Task: estimate the DFT (r2SCAN) result for the point defect K_Zr in O2Zr (P4_2/nmc).
Answer: Bader charge of the K atom in charge state -1 0.81 e and Bader charge of the K atom in charge state -3 0.79 e

Task: estimate the DFT (r2SCAN) result for an In atom (with a share of the trapped electrons; neighbours O at 2.13, 2.14, 2.18 and 2.19 Å; nearest metal Ga at 2.66 Å; 2.27 Å from the defect) at an O vacancy holding one H (charge -1; as H on metal; the missing O was bonded to 1 In and 2 Ga; nearest metals Ga at 1.6 Å, Ga at 1.8 Å, In at 2.3 Å, Zn at 3.2 Å and Zn at 3.2 Å) in low-density a-InGaZnO4 (ρ = 4.75 g/cm³) (remark: not checked against measurements; a learned potential made the glass; metals trap two of the electrons, and in HSE06 such forms are almost never as stable as charge +1; without the cell's charged background, about 0.2 eV higher per unit of positive charge; with the core hole its sign may differ).
Answer: initial-state In 1s core-level binding energy shift relative to the In average in the defect-free film 0.20 eV and initial-state ΔBE(In 1s) vs. the same atom without the defect -0.05 eV

Q: What does hybrid DFT (HSE06) give for a S_Si-V_Si pair in Si (net spin 1 μB at charge +1 and 0 μB at charge 0) (remark: the spin is unsure; such values missed their lab check)?
A: The E(q = +1, R_eq of q = 0) − E(q = +1, R_eq of q = +1) is 0.29 eV, the electron–phonon coupling strength (Huang–Rhys factor) in charge state +1, from the geometry of charge state 0 is 18, the 1D effective phonon energy ħΩ, charge +1, +1/0 CCD is 16 meV, the E(q = 0, R_eq of q = +1) − E(q = 0, R_eq of q = 0) is 0.27 eV, the electron–phonon coupling strength (Huang–Rhys factor) in charge state 0, from the geometry of charge state +1 is 17 and the 1D effective phonon energy ħΩ, charge 0, +1/0 CCD is 16 meV.

Task: estimate the RPBE result for the point defect B_Si in C54 Si2Ti (Fddd) (remark: not checked against measurements).
Answer: Ω_rel -6.2 Å3, slope of the defect formation energy versus biaxial strain in the (001) plane (tensile positive) 69 meV/% and strain derivative of the defect formation energy under uniaxial tension along [100] 25 meV/%